Au2K3Rb3O2 (P-4m2, No. 115) by GGA-PBE → lowest zone-center optical phonon frequency (negative if imaginary) 25.66 cm⁻¹
Sn2CuAg (P3m1, No. 156) by MACE-MPA-0 (machine-learned potential) → lowest zone-center optical phonon frequency (negative if imaginary) 30.62 cm⁻¹
GeCoSi (F-43m, No. 216) by SevenNet-0 (machine-learned potential) → lowest zone-center optical phonon frequency (negative if imaginary) 193.4 cm⁻¹
Ag3FBr2 (P-3m1, No. 164) by GGA-PBE → lowest zone-center optical phonon frequency (negative if imaginary) 30.71 cm⁻¹
Zr2SnN4 (Imma, No. 74) by PET-MAD-S 1.6 (machine-learned potential) → lowest zone-center optical phonon frequency (negative if imaginary) 90.32 cm⁻¹
fluorite-type cobalt disilicide (Fm-3m, No. 225), +1.2% equibiaxial strain in (001) by GGA-PBE → lowest zone-center optical phonon frequency (negative if imaginary) 310.0 cm⁻¹
Al3P2As (P3m1, No. 156), under uniaxial strain of -0.75% in the [0001] direction by DFT-LDA → lowest zone-center optical phonon frequency (negative if imaginary) 77.43 cm⁻¹
Co4Pd2PtMn (Pmmm, No. 47) by MACE-MPA-0 (machine-learned potential) → lowest zone-center optical phonon frequency (negative if imaginary) 92.73 cm⁻¹
Cd6SeS2Te3 (P31m, No. 157) by GGA-PBEsol → lowest zone-center optical phonon frequency (negative if imaginary) 28.78 cm⁻¹
TaInSn2O6 (P4/mmm, No. 123) by SevenNet-l3i5 (machine-learned potential) → lowest zone-center optical phonon frequency (negative if imaginary) -209.8 cm⁻¹
AlInO3 (R-3, No. 148) by MACE-MPA-0+D3(BJ) (machine-learned potential) → lowest zone-center optical phonon frequency (negative if imaginary) 140.0 cm⁻¹
MoWS4 (P-6m2, No. 187) by PET-OMAD-S+D3(BJ) (machine-learned potential) → lowest zone-center optical phonon frequency (negative if imaginary) 37.19 cm⁻¹
GaAlAsSb (P3m1) by GGA-PBE → lowest zone-center optical phonon frequency (negative if imaginary) 51.50 cm⁻¹
LiGaTe2 (lithium gallium telluride) (R3m, No. 160) by PET-OMat-S (machine-learned potential) → lowest zone-center optical phonon frequency (negative if imaginary) 32.88 cm⁻¹
hcp copper, +1% equibiaxial strain in (11-20) by MACE-MPA-0 (machine-learned potential) → lowest zone-center optical phonon frequency (negative if imaginary) 96.99 cm⁻¹
hcp zirconium, (10-10) biaxial strain, ε_∥ = +3%, ε_⊥ = 0 by PET-OMat-S (machine-learned potential) → lowest zone-center optical phonon frequency (negative if imaginary) 59.07 cm⁻¹
α-cristobalite silica, shear strain of +0.75% between the [110] and [001] directions by MACE-MPA-0+D3(BJ) (machine-learned potential) → lowest zone-center optical phonon frequency (negative if imaginary) 59.17 cm⁻¹
AlN (aluminum nitride), under uniaxial strain of -1.6% in the [0001] direction by GGA-PBE → lowest zone-center optical phonon frequency (negative if imaginary) 239.4 cm⁻¹
SrFI (P63/mmc, No. 194) by SevenNet-l3i5 (machine-learned potential) → lowest zone-center optical phonon frequency (negative if imaginary) 45.69 cm⁻¹
InScO3 (P63/mmc) by GGA-PBEsol → lowest zone-center optical phonon frequency (negative if imaginary) 69.31 cm⁻¹, average electronic part of the relative permittivity 4.680, mean long-wavelength refractive index 2.163, refractive index difference n_e − n_o -0.014
fluorite-type PtGa2 (Fm-3m) by vdW-DF-cx → lowest zone-center optical phonon frequency (negative if imaginary) 159.8 cm⁻¹
MoHfS5 (I4mm, No. 107) by PET-OMat-S (machine-learned potential) → lowest zone-center optical phonon frequency (negative if imaginary) -74.91 cm⁻¹
Al3In2Sc3N8 (Cm, No. 8) by PET-OMat-S (machine-learned potential) → lowest zone-center optical phonon frequency (negative if imaginary) -182.9 cm⁻¹
CuAg2ClBr2 (P3m1, No. 156) by PET-OMat-S (machine-learned potential) → lowest zone-center optical phonon frequency (negative if imaginary) -53.86 cm⁻¹